Compound & Space group & System & Theory & Remark & Result \\
\hline
amorphous In-Zn mixed oxide with a molar In-to-Zn ratio of 1:3 & - & O atom (bonded to 1 In and 3 Zn; 3.09 Å from the defect) at an O vacancy (charge 0; the missing O was bonded to 4 Zn; nearest metals Zn at 1.6 Å, Zn at 1.8 Å, Zn at 1.9 Å, Zn at 2.1 Å and Zn at 3.5 Å) & LAK on r2SCAN geometries & such values missed their lab check; a learned potential made the glass & NQCC C_Q for ¹⁷O 2.14 MHz \\
the reaction 2 WOCl4(g) + 3 H2(g) → W(s) + WO2Cl2(g) + 6 HCl(g) & - & - & CCSD(T) with measured sublimation enthalpies & - & ΔH$_{rxn}$(298 K) 0.73 eV \\
cassiterite (SnO$_{2}$) & - & Os dopant on a Sn site, net spin 1 μB at charge +3 and 0 μB at charge +2 & DD-r2SCAN & - & (3+/2+) charge transition level above the VBM 0.57 eV; (3+/2+) charge transition level below the CBM 3.42 eV \\
added Ca atom in a-LaAlO$_{3}$ & - & charge +2, mean over cells & r2SCAN & a learned potential made the glass & Bader charge of Ca at the highest-energy point of the migration path 1.51 e; total magnetization at the diffusion saddle point 0.0 Bohr magnetons; d$_{NN}$(Ca) at the migration transition state 2.11 Å; transition-state strain energy of the glass matrix for migration 3.91 eV \\
bare silicon (001) surface with a 2×1 reconstruction & - & band of the antisymmetric Sn-H stretch of SnH2 bonded to Ge (one mode per cell) at the reacting site after the step SnH4(g) → SnH3* + H* (at neighbouring atoms of two dimers in one row (bare Si and bare Ge)), 2.4 nm² cell & r2SCAN+rVV10 & the product may have lower forms & mean bond length ⟨r⟩ of the stretching bonds 1.717 Å; Cartesian interatomic force constant along the bond 12.7 eV/Å² \\
Re & P6$_{3}$/mmc & N at an interstitial site, most stable site, N next to 6 Re & r2SCAN & - & q$_{Bader}$(N) -1.40 e; N Bader volume 7.2 Å³ \\
cubic Dy$_{2}$O$_{3}$ & - & Ru dopant on a Dy site, on the 8a site with 6 O neighbours at a mean 2.28 Å & HSE06 & less sure for a partly filled d or f shell; a charge may not be stable; the host's gap may be too narrow & (-/3-) charge transition level above the VBM 5.31 eV; (-/3-) charge transition level below the CBM 0.16 eV \\
amorphous In-Zn mixed oxide with a molar In-to-Zn ratio of 1:1 & - & O atom (bonded to 2 In and 2 Zn; 3.40 Å from the defect) at an O vacancy (charge 0; the missing O was bonded to 1 In and 3 Zn; nearest metals In at 1.5 Å, Zn at 1.9 Å, Zn at 2.2 Å, Zn at 2.9 Å and Zn at 3.3 Å) & r2SCAN & such values missed their lab check; a learned potential made the glass & NQCC C_Q for ¹⁷O 2.30 MHz; quadrupole asymmetry parameter η 0.24 \\
a-InGaZnO (In:Ga:Zn = 1:3:6) & - & O atom (bonded to 1 In, 1 Ga and 2 Zn; 2.84 Å from the defect) at an O vacancy (charge 0; the missing O was bonded to 1 In, 1 Ga and 2 Zn; nearest metals Zn at 1.6 Å, Zn at 1.7 Å, In at 2.2 Å, Ga at 2.4 Å and Zn at 2.8 Å) & r2SCAN & not checked against measurements; a learned potential made the glass; with the core hole its sign may differ & initial-state O 1s core-level binding energy shift relative to the O average in the defect-free film -0.15 eV; O 1s BE shift (initial state only, same atom, defective minus pristine) 0.00 eV \\
adsorbate-free (100) surface of Si$_{0.5}$Ge$_{0.5}$ with p(2×2)-ordered tilted dimers & - & surface Si atom (bonded to Si and 2 Ge, and to O of the adsorbate; 0.6 Å below the adsorbate-free surface's top heavy atom) beside reacted AlMe2(OiPr) (split into C4H10AlO (on Ge and Si) and CH3 (on Si)), coverage 0.82 per nm² & r2SCAN ΔSCF on r2SCAN+rVV10 geometries & its lab check passed, but had no case like this; one random arrangement of the alloy; other products may be lower & Si 2p3/2 core-level binding energy (CLBE, from the surface's pre-adsorption vacuum level, aligned to one measured peak) 105.11 eV; Si 2p3/2 chemical shift referenced to the substrate's own Si 2p3/2 line 0.90 eV; initial-state contribution to the Si 2p3/2 core-level shift relative to the substrate peak 0.75 eV; core-hole screening contribution to the Si 2p3/2 BE shift relative to the substrate signal 0.15 eV \\
amorphous Ga-Zn oxide (Ga:Zn = 1:5) & - & Zn atom (bonded to 4 O at 1.89 to 2.11 Å) (the 3rd highest in coupling of 3 such), defect-free, quenched sample 3 & r2SCAN & such values missed their lab check; a learned potential made the glass & zinc-67 quadrupolar coupling C_Q -28.4 MHz; quadrupole asymmetry parameter η 0.38 \\
dissociation of adsorbed Si$_{2}$Cl$_{6}$ into 2 adsorbed SiCl$_{3}$ on the Si-terminated CoSi$_{2}$(111) surface precovered with 16.1 Si per nm² & - & 1.12 nm² cell & RPBE//rev-vdW-DF2 & a lower path, on which other bonds change too, may exist; only an estimate, as no saddle converged & E$_{TS}$ relative to the gas-phase reactant 2.24 eV \\
a-InGaZnO (In:Ga:Zn = 5:1:6) & - & O atom (bonded to 1 In and 2 Zn; 2.73 Å from the defect) at interstitial H (charge -1; as a hydroxyl; nearest metals Zn at 2.5 Å, Zn at 2.6 Å, Ga at 2.7 Å, In at 2.7 Å and In at 2.8 Å) & HSE06 on r2SCAN geometries & such values missed their lab check; a learned potential made the glass; it may ionize in a larger cell; metals trap two of the electrons, and in HSE06 such forms are almost never as stable as charge +1; includes a lasting rearrangement of the glass & NQCC C_Q for ¹⁷O 4.64 MHz \\
the reaction Ru(cod)(CO)3* → Ru(cod)(CO)2* + CO* on Ru(0001) precovered with 7.5 CO per nm² & - & 1.59 nm² cell, cod: 1,5-cyclooctadiene & optB88-vdW//rev-vdW-DF2 & the same calculation in rev-vdW-DF2 missed its lab check on clean surfaces' barriers; the top lies below the separated reactants or products & E$_{TS}$ relative to the gas-phase reactant -3.29 eV \\
CuBe(110) surface & Pm$\bar{3}$m & 17.0 Å slab, relaxed in the 1×1 cell, cut between atomic planes 1.89 Å apart, with Cu and Be outermost on both sides, for the outermost Cu atom & r2SCAN & - & atomic displacement along the outward surface normal from the bulk-truncated position -0.04 Å; in-plane shift Δr$_{∥}$ from the bulk lattice site 0.00 Å; QTAIM atomic charge -1.37 e; shortest Cu-Be interatomic distance 2.263 Å \\
hydroxylated monoclinic HfO$_{2}$($\bar{1}$11) surface bearing 2.3 terminal OH and 2.3 bridging OH per nm² & - & reaction O-TaCl4* + H2O → O-TaCl3(OH)* + HCl (co-reactant's ligand exchange; following O-H* + TaCl5 → O-TaCl4* + HCl; the grafted Ta is bonded to two O of the surface), 1.31 nm² cell & r2SCAN+rVV10 & the reference surface relaxed to a lower form; the saddle covers only part of the step; the surface rearranged as it relaxed & TS bond length of the scissile Ta-Cl bond 2.48 Å \\